At the DFT-r2SCAN level, a MnSbTi(010) slab [Pnma, No. 62] (5.7 Å film) (remark: doubtful) shows a work function φ of 4.06 eV.